Computed values

DFT-LDA run on hexagonal intermetallic YPtAl (P-62m) (remark: doubtful) finished: electronic DOS in a window of about ±0.2 eV centered on the Fermi energy = 0.703 states/eV per atom
GGA-PBEsol run on Cd2HfSnO6 (P4/m) finished: hole effective mass (harmonic mean over directions) = 1.656 m_0
SevenNet-0 (machine-learned potential) run on rhombohedral Ge3Si3N8 (R-3m) finished: lowest optical-branch frequency at the BZ center (negative for an imaginary mode) = 202.9 cm^-1
GGA-PBEsol run on orthorhombic indium gallium telluride (InGaTe2) (I222), under biaxial strain of -1% in the (010) plane finished: maximum first-shell bond length around tellurium = 2.808 Å, strain perpendicular to the (010) plane = 0.824 %
GGA-PBE run on rhombohedral barium strontium hafnium oxide (BaSrHf2O6) (R3m) (remark: doubtful) finished: hole effective mass (harmonic mean over directions) = 1.261 m_0
PET-OMAD-S (machine-learned potential) run on orthorhombic lithium copper chloride (LiCuCl2) (Pmn21) finished: atomic volume = 19.2 Å^3/atom
GGA-PBE run on orthorhombic platinum copper germanide (PtCuGe2) (Pnnm) finished: ΔHf = -0.17 eV atom⁻¹
GGA-PBE run on monoclinic Cd4S2SeTe (Pm), pressurized to 1.5 GPa finished: theoretical bandgap energy = 0.36 eV
PET-OMat-S (machine-learned potential) run on orthorhombic intermetallic BiCu2Sn (Pmmn) finished: ΔHf = 0.16 eV atom⁻¹
GGA-PBE run on hafnium oxide (HfO2), two-dimensional structure finished: IP = 7.88 eV
HSE06@PBE run on Sb2Se2Te, sheet, +4.5% biaxial strain in its plane (remark: doubtful) finished: CBM depth below vacuum = 4.84 eV
GGA-PBE run on rhombohedral niobium selenide (Nb4Se3) (R-3m) (remark: doubtful: it includes the strain energy of another functional's geometry) finished: ΔHf = -0.22 eV atom⁻¹
PET-OMAD-S (machine-learned potential) run on MgZnSi2O6 (Cm), +1% biaxial strain in the (100) plane finished: atomic volume = 10.2 Å^3/atom
GGA-PBEsol run on Ga3P2N, two-dimensional structure finished: IP = 4.93 eV
SevenNet-l3i5 (machine-learned potential) run on hexagonal intermetallic DyFeCo4 (P-6m2), under biaxial strain of +1% in the (0001) plane finished: energy relative to the unstrained structure = 1.617 meV per atom, mean in-plane stress (negative in compression) = 1.848 GPa
MACE-MPA-0 (machine-learned potential) run on HfZrMo4 (F-43m) (remark: without LO-TO splitting) finished: maximum zone-center phonon frequency (no LO-TO splitting) = 212 cm^-1